Relaxed structures from a DFT study of the Ga vacancy at the Ga core of the Lomer edge dislocation in GaP (F-43m)

They can include metastable forms and reference structures, such as a clean host or a free molecule. Learned potentials proposed many of the starting structures, and made any amorphous part.

The defect in the dipole's cell (Ga279P280, charge -3), relaxed in r2SCAN:
559
Lattice="19.1433 -19.3605 -1.9294 19.1434 19.3605 1.9258 0 0 15.4207" pbc="T T T"
Ga 19.155 -17.295 -0.009
P 21.176 -15.912 -0.008
P 17.376 -15.835 -0.004
Ga 19.678 -11.758 -0.003
Ga 23.504 -11.815 -0.005
Ga 15.92 -11.68 -0.003
Ga 12.144 -11.523 0
P 25.497 -10.477 -0.004
P 21.613 -10.382 -0.002
P 10.208 -10.259 -0.001
P 14.081 -10.274 -0.001
P 17.829 -10.335 0
Ga 8.282 -6.376 0.028
Ga 12.154 -6.416 0.047
Ga 15.906 -6.317 0.007
Ga 19.624 -6.212 0.003
Ga 23.482 -6.205 -0.002
Ga 27.397 -6.163 -0.002
Ga 31.303 -6.162 -0.003
P 13.98 -5.031 0.01
P 6.505 -4.93 -0.002
P 17.673 -4.835 0.005
P 21.493 -4.818 0
P 25.383 -4.783 -0.002
P 33.324 -4.781 -0.006
P 29.351 -4.72 -0.003
Ga 15.024 -0.789 0.008
Ga 1.436 -0.704 -0.013
Ga 5.266 -0.748 -0.016
Ga 18.938 -0.703 0.001
Ga 22.846 -0.664 -0.002
Ga 35.831 -0.663 -0.009
Ga 26.76 -0.614 -0.004
Ga 31.905 -0.606 -0.004
P 12.825 0.414 0.048
Ga 11.165 -1.291 0.114
P 10.238 -5.121 0.159
Ga 8.664 -1.535 0.272
Ga 7.046 -3.234 1.6
P 18.773 -18.64 1.918
Ga 17.604 -14.491 1.925
Ga 21.396 -14.55 1.921
P 23.411 -13.212 1.923
P 19.558 -13.117 1.926
P 15.837 -12.995 1.928
Ga 10.207 -8.976 1.928
Ga 14.1 -8.997 1.931
Ga 17.85 -8.999 1.93
Ga 21.628 -8.992 1.926
Ga 25.497 -9.042 1.924
P 8.28 -7.701 1.927
P 12.165 -7.741 1.938
P 15.965 -7.632 1.935
P 19.711 -7.589 1.928
P 23.555 -7.616 1.925
P 27.419 -7.597 1.925
Ga 17.457 -3.478 1.931
Ga 21.307 -3.437 1.927
Ga 25.258 -3.373 1.925
Ga 33.444 -3.373 1.922
Ga 29.343 -3.265 1.925
P 5.003 -2.117 1.891
P 15.435 -2.135 1.936
P 19.277 -2.06 1.928
P 23.172 -2.033 1.926
P 35.542 -2.033 1.919
P 27.187 -1.946 1.923
P 31.513 -1.943 1.924
Ga 7.859 1.827 1.892
Ga 12.523 1.83 1.922
Ga 3.873 2.02 1.913
Ga 16.516 2.023 1.928
Ga 20.381 2.073 1.926
Ga 24.122 2.145 1.923
Ga 34.551 2.133 1.922
Ga 27.682 2.542 1.925
Ga 30.993 2.542 1.921
P 10.195 2.978 1.929
P 5.992 3.32 1.922
P 14.402 3.315 1.928
P 18.364 3.447 1.926
P 22.162 3.533 1.921
P 25.746 3.769 1.921
P 32.935 3.763 1.923
P 29.339 4.096 1.923
Ga 8.274 7.407 1.925
Ga 12.143 7.407 1.928
Ga 16.057 7.55 1.927
Ga 19.889 7.622 1.923
Ga 23.645 7.697 1.919
Ga 27.411 7.842 1.922
P 10.21 8.863 1.927
P 14.066 8.885 1.927
P 17.949 8.988 1.923
P 21.743 9.051 1.921
P 25.486 9.106 1.918
Ga 23.725 13.114 1.93
Ga 16.086 13.16 1.924
Ga 19.961 13.158 1.919
P 18.08 14.543 1.921
P 21.908 14.54 1.916
P 10.068 -3.921 2.039
Ga 13.838 -3.785 1.962
P 11.83 -2.639 1.979
P 6.603 -4.792 3.617
Ga 19.159 -17.297 3.847
P 21.183 -15.916 3.847
Ga 8.278 -6.355 3.816
P 10.299 -5.201 3.809
P 33.33 -4.782 3.849
Ga 5.279 -0.807 3.827
Ga 1.45 -0.705 3.843
Ga 35.839 -0.663 3.846
P 7.398 0.493 3.817
P 12.981 0.482 3.837
P 3.51 0.678 3.842
P 24.639 0.835 3.85
P 34.048 0.821 3.849
P 30.457 1.27 3.85
Ga 6.159 4.71 3.846
Ga 21.945 4.877 3.849
Ga 25.65 5.082 3.849
P 19.995 6.257 3.848
P 23.716 6.375 3.847
P 27.417 6.564 3.849
Ga 17.947 10.38 3.849
Ga 21.747 10.399 3.846
Ga 25.491 10.395 3.845
P 19.869 11.786 3.845
P 23.64 11.775 3.836
Ga 18.271 15.925 3.846
Ga 22.151 15.899 3.837
P 20.304 17.3 3.841
P 17.38 -15.836 3.852
Ga 19.679 -11.758 3.855
Ga 23.505 -11.814 3.851
Ga 15.921 -11.68 3.859
Ga 12.147 -11.523 3.856
P 25.498 -10.478 3.852
P 21.614 -10.382 3.854
P 10.208 -10.26 3.854
P 14.083 -10.273 3.865
P 17.83 -10.334 3.859
Ga 12.214 -6.468 3.863
Ga 15.932 -6.33 3.871
Ga 19.635 -6.215 3.856
Ga 23.488 -6.206 3.853
Ga 27.401 -6.164 3.852
Ga 31.308 -6.163 3.851
P 14.01 -5.05 3.895
P 17.688 -4.836 3.859
P 21.501 -4.818 3.854
P 25.388 -4.783 3.853
P 29.356 -4.721 3.852
Ga 11.471 -1.267 3.864
Ga 15.113 -0.79 3.867
Ga 18.969 -0.705 3.858
Ga 22.859 -0.666 3.854
Ga 26.766 -0.616 3.851
Ga 31.909 -0.606 3.851
P 16.899 0.677 3.855
P 20.782 0.729 3.853
P 28.22 1.268 3.853
Ga 10.202 4.451 3.855
Ga 14.251 4.707 3.855
Ga 18.158 4.814 3.853
Ga 33.041 5.077 3.852
Ga 29.344 5.338 3.851
P 8.249 5.959 3.854
P 12.161 5.958 3.856
P 16.143 6.15 3.853
P 31.277 6.56 3.853
Ga 10.211 10.314 3.854
Ga 14.07 10.321 3.854
P 12.149 11.765 3.853
P 16.016 11.753 3.851
Ga 9.079 -1.027 4.078
P 8.29 -7.66 5.745
Ga 6.563 -3.72 5.685
Ga 23.819 13.19 5.688
P 18.771 -18.639 5.775
Ga 21.397 -14.552 5.777
Ga 17.605 -14.492 5.781
P 23.414 -13.217 5.776
P 19.56 -13.117 5.782
P 15.837 -12.996 5.787
Ga 10.204 -8.96 5.77
Ga 14.087 -8.981 5.793
Ga 17.849 -8.999 5.791
Ga 21.629 -8.992 5.783
Ga 25.498 -9.042 5.78
P 12.152 -7.716 5.804
P 15.965 -7.634 5.801
P 19.711 -7.588 5.785
P 23.555 -7.616 5.781
P 27.42 -7.598 5.78
Ga 10.227 -3.884 5.775
Ga 13.878 -3.72 5.809
Ga 17.507 -3.478 5.79
Ga 21.33 -3.438 5.783
Ga 25.268 -3.373 5.781
Ga 33.436 -3.373 5.777
Ga 29.344 -3.265 5.779
P 8.457 -2.444 5.8
P 11.983 -2.444 5.821
P 4.913 -2.126 5.767
P 15.524 -2.127 5.794
P 19.319 -2.058 5.785
P 23.19 -2.033 5.782
P 35.527 -2.032 5.773
P 27.195 -1.946 5.779
P 31.508 -1.942 5.778
Ga 7.873 1.829 5.789
Ga 12.548 1.806 5.787
Ga 3.879 2.014 5.773
Ga 16.531 2.02 5.785
Ga 20.389 2.071 5.782
Ga 24.128 2.143 5.779
Ga 34.554 2.133 5.778
Ga 27.685 2.542 5.781
Ga 30.996 2.542 5.778
P 10.206 2.969 5.781
P 5.999 3.314 5.769
P 14.411 3.311 5.777
P 18.373 3.448 5.781
P 22.168 3.532 5.777
P 25.75 3.768 5.777
P 32.938 3.763 5.78
P 29.342 4.096 5.779
Ga 8.275 7.407 5.783
Ga 12.145 7.405 5.783
Ga 16.059 7.548 5.78
Ga 19.89 7.62 5.774
Ga 23.647 7.696 5.774
Ga 27.41 7.841 5.777
P 10.211 8.862 5.782
P 14.068 8.884 5.782
P 17.951 8.987 5.775
P 21.744 9.049 5.765
P 25.486 9.106 5.773
Ga 16.096 13.16 5.777
Ga 19.981 13.16 5.768
P 18.095 14.543 5.772
P 21.938 14.542 5.759
P 6.466 -5.003 7.644
P 23.662 11.818 7.627
Ga 19.156 -17.295 7.704
P 21.181 -15.917 7.702
P 17.378 -15.834 7.709
Ga 19.676 -11.756 7.71
Ga 23.507 -11.82 7.708
Ga 15.915 -11.674 7.715
Ga 12.14 -11.514 7.708
P 25.498 -10.48 7.707
P 21.615 -10.385 7.71
P 14.077 -10.265 7.722
P 17.827 -10.332 7.718
P 10.203 -10.246 7.702
Ga 8.29 -6.408 7.697
Ga 12.136 -6.414 7.725
Ga 15.897 -6.307 7.724
Ga 19.628 -6.214 7.713
Ga 23.485 -6.206 7.709
Ga 27.398 -6.164 7.708
Ga 31.301 -6.164 7.706
P 10.215 -5.166 7.708
P 13.97 -5.024 7.735
P 17.681 -4.838 7.718
P 21.499 -4.82 7.711
P 25.387 -4.784 7.708
P 33.32 -4.782 7.704
P 29.352 -4.72 7.707
Ga 9.019 -1.178 7.747
Ga 5.307 -0.79 7.697
Ga 15.124 -0.784 7.724
Ga 1.444 -0.708 7.701
Ga 18.981 -0.704 7.714
Ga 22.865 -0.666 7.71
Ga 35.835 -0.664 7.702
Ga 26.769 -0.616 7.707
Ga 31.907 -0.606 7.707
P 7.426 0.501 7.706
P 13.006 0.507 7.724
P 3.512 0.671 7.699
P 16.913 0.682 7.715
P 20.792 0.732 7.711
P 24.644 0.837 7.708
P 34.046 0.823 7.705
P 28.221 1.269 7.709
P 30.457 1.271 7.706
Ga 10.208 4.444 7.715
Ga 6.163 4.703 7.707
Ga 14.255 4.703 7.71
Ga 18.16 4.813 7.708
Ga 21.946 4.877 7.705
Ga 25.65 5.083 7.705
Ga 33.041 5.078 7.708
Ga 29.344 5.339 7.707
P 8.253 5.954 7.709
P 12.164 5.954 7.71
P 16.144 6.148 7.707
P 19.997 6.256 7.7
P 23.716 6.376 7.702
P 27.417 6.566 7.706
P 31.277 6.562 7.71
Ga 10.212 10.312 7.71
Ga 14.072 10.319 7.709
Ga 17.95 10.377 7.702
Ga 21.769 10.421 7.668
Ga 25.5 10.423 7.684
P 12.15 11.763 7.709
P 16.018 11.752 7.704
P 19.872 11.786 7.694
Ga 18.245 15.92 7.701
Ga 22.077 15.888 7.694
P 20.259 17.304 7.698
Ga 11.438 -1.187 7.753
P 18.767 -18.64 9.629
Ga 17.599 -14.488 9.637
Ga 21.394 -14.548 9.629
P 23.414 -13.219 9.637
P 19.556 -13.116 9.635
P 15.831 -12.991 9.643
Ga 10.206 -8.964 9.634
Ga 14.073 -8.966 9.647
Ga 17.836 -8.987 9.644
Ga 21.624 -8.991 9.637
Ga 25.494 -9.042 9.635
P 8.275 -7.695 9.627
P 19.706 -7.587 9.641
P 23.551 -7.616 9.637
P 27.417 -7.598 9.635
Ga 6.564 -3.707 9.582
Ga 17.499 -3.473 9.644
Ga 21.327 -3.438 9.638
Ga 25.266 -3.374 9.636
Ga 33.431 -3.374 9.632
Ga 29.341 -3.265 9.635
P 4.904 -2.126 9.622
P 19.316 -2.059 9.641
P 23.189 -2.034 9.638
P 35.521 -2.032 9.629
P 27.193 -1.947 9.635
P 31.504 -1.943 9.634
Ga 7.865 1.829 9.64
Ga 3.879 2.015 9.629
Ga 16.535 2.025 9.644
Ga 20.391 2.075 9.639
Ga 24.128 2.146 9.635
Ga 34.552 2.134 9.634
Ga 27.684 2.544 9.636
Ga 30.994 2.544 9.634
P 10.208 2.97 9.641
P 5.994 3.318 9.635
P 14.422 3.324 9.646
P 18.377 3.452 9.64
P 22.169 3.537 9.636
P 25.749 3.772 9.634
P 32.936 3.764 9.636
P 29.341 4.098 9.636
Ga 8.275 7.402 9.639
Ga 12.145 7.401 9.639
Ga 16.055 7.541 9.639
Ga 19.894 7.626 9.62
Ga 23.649 7.707 9.622
Ga 27.408 7.851 9.628
P 10.211 8.859 9.638
P 14.067 8.881 9.637
P 17.948 8.984 9.63
P 21.748 9.062 9.6
P 25.488 9.123 9.614
Ga 23.689 13.066 9.599
Ga 16.081 13.157 9.632
Ga 19.947 13.15 9.626
P 18.071 14.54 9.629
P 21.894 14.526 9.62
P 12.141 -7.699 9.654
P 15.95 -7.617 9.654
Ga 10.212 -3.886 9.66
Ga 13.859 -3.708 9.662
P 8.454 -2.438 9.652
P 11.969 -2.438 9.677
P 15.518 -2.126 9.651
Ga 12.558 1.829 9.654
P 6.443 -5.033 11.497
Ga 21.725 10.376 11.543
P 23.608 11.746 11.53
Ga 22.069 15.881 11.549
Ga 19.155 -17.297 11.557
P 21.175 -15.911 11.552
P 17.375 -15.837 11.561
Ga 19.673 -11.756 11.563
Ga 23.502 -11.815 11.561
Ga 15.907 -11.666 11.571
Ga 12.139 -11.514 11.567
P 25.495 -10.478 11.562
P 21.61 -10.382 11.564
P 14.068 -10.253 11.578
P 17.824 -10.331 11.568
P 10.204 -10.246 11.567
Ga 8.284 -6.413 11.558
Ga 12.123 -6.409 11.583
Ga 15.88 -6.294 11.582
Ga 19.62 -6.211 11.568
Ga 23.48 -6.205 11.564
Ga 27.395 -6.164 11.563
Ga 31.298 -6.164 11.561
P 10.201 -5.164 11.611
P 13.95 -5.009 11.597
P 17.67 -4.834 11.573
P 21.492 -4.819 11.566
P 25.383 -4.784 11.564
P 33.316 -4.783 11.559
P 29.348 -4.72 11.562
Ga 8.991 -1.187 11.59
Ga 11.409 -1.19 11.604
Ga 5.3 -0.794 11.558
Ga 15.105 -0.78 11.576
Ga 1.441 -0.707 11.556
Ga 18.97 -0.702 11.568
Ga 22.86 -0.665 11.565
Ga 35.832 -0.664 11.557
Ga 26.765 -0.615 11.561
Ga 31.905 -0.607 11.562
P 7.414 0.503 11.563
P 12.985 0.504 11.585
P 3.507 0.67 11.554
P 16.901 0.68 11.573
P 20.784 0.731 11.567
P 24.639 0.837 11.562
P 34.043 0.822 11.559
P 28.218 1.268 11.563
P 30.454 1.27 11.56
Ga 10.205 4.442 11.569
Ga 6.162 4.695 11.572
Ga 14.248 4.695 11.583
Ga 18.161 4.818 11.567
Ga 21.948 4.887 11.561
Ga 25.649 5.09 11.56
Ga 33.035 5.083 11.563
Ga 29.34 5.345 11.561
P 8.251 5.952 11.567
P 12.161 5.954 11.57
P 16.14 6.145 11.573
P 19.998 6.267 11.556
P 23.718 6.39 11.557
P 27.414 6.576 11.56
P 31.271 6.569 11.563
Ga 10.208 10.312 11.564
Ga 14.064 10.318 11.564
Ga 17.937 10.374 11.558
Ga 25.486 10.399 11.554
P 16.007 11.75 11.56
P 12.144 11.763 11.563
P 19.855 11.778 11.553
Ga 18.237 15.918 11.557
P 20.252 17.3 11.554
Ga 6.545 -3.746 13.42
P 18.761 -18.639 13.485
Ga 21.394 -14.551 13.483
Ga 17.602 -14.492 13.488
P 23.41 -13.214 13.488
P 19.557 -13.117 13.489
P 15.835 -12.997 13.49
Ga 10.206 -8.963 13.499
Ga 14.066 -8.959 13.509
Ga 17.839 -8.994 13.495
Ga 21.622 -8.99 13.492
Ga 25.494 -9.041 13.489
P 8.295 -7.665 13.513
P 12.13 -7.684 13.522
P 15.953 -7.625 13.499
P 19.704 -7.586 13.495
P 23.55 -7.615 13.492
P 27.416 -7.597 13.49
Ga 10.175 -3.869 13.544
Ga 13.815 -3.69 13.524
Ga 17.479 -3.471 13.499
Ga 21.315 -3.436 13.493
Ga 25.26 -3.373 13.491
Ga 33.431 -3.373 13.487
Ga 29.339 -3.265 13.49
P 8.404 -2.445 13.51
P 4.905 -2.129 13.482
P 15.487 -2.124 13.506
P 19.298 -2.057 13.497
P 23.179 -2.033 13.493
P 35.519 -2.032 13.485
P 27.188 -1.946 13.489
P 31.503 -1.943 13.489
Ga 7.873 1.782 13.512
Ga 12.507 1.792 13.528
Ga 3.874 2.024 13.477
Ga 16.514 2.021 13.502
Ga 20.38 2.075 13.492
Ga 24.122 2.147 13.488
Ga 34.548 2.133 13.487
Ga 27.68 2.544 13.489
Ga 30.991 2.543 13.487
P 10.196 2.965 13.498
P 6.005 3.299 13.502
P 14.389 3.295 13.518
P 18.363 3.448 13.496
P 22.161 3.537 13.488
P 25.745 3.772 13.486
P 32.933 3.764 13.488
P 29.337 4.098 13.487
Ga 8.273 7.405 13.492
Ga 12.142 7.406 13.494
Ga 16.057 7.549 13.494
Ga 19.889 7.622 13.489
Ga 23.649 7.708 13.49
Ga 27.409 7.852 13.49
P 10.209 8.862 13.493
P 14.065 8.885 13.493
P 17.948 8.988 13.489
P 21.741 9.053 13.486
P 25.489 9.125 13.495
Ga 19.94 13.149 13.482
Ga 23.665 13.051 13.463
Ga 16.076 13.156 13.488
P 18.065 14.539 13.484
P 21.885 14.526 13.478
P 11.915 -2.411 13.569
P 7.417 0.444 15.44
P 3.474 0.694 15.399
P 16.842 0.665 15.429
P 20.76 0.728 15.42
P 24.628 0.836 15.416
P 34.041 0.821 15.415
P 28.216 1.269 15.417
P 30.452 1.27 15.414
Ga 10.203 4.449 15.418
Ga 6.156 4.705 15.415
Ga 14.251 4.709 15.425
Ga 18.157 4.817 15.421
Ga 21.943 4.88 15.415
Ga 25.648 5.085 15.415
Ga 33.038 5.078 15.417
Ga 29.342 5.339 15.416
P 8.248 5.956 15.419
P 12.16 5.959 15.422
P 16.142 6.152 15.422
P 19.994 6.26 15.416
P 23.714 6.378 15.413
P 27.415 6.567 15.414
P 31.274 6.562 15.417
Ga 10.208 10.314 15.42
Ga 14.067 10.32 15.42
Ga 17.944 10.378 15.416
Ga 21.744 10.395 15.417
Ga 25.501 10.421 15.427
P 12.146 11.765 15.419
P 16.012 11.752 15.417
P 19.864 11.784 15.414
P 23.631 11.778 15.421
Ga 18.237 15.919 15.411
Ga 22.071 15.892 15.403
P 20.248 17.302 15.408
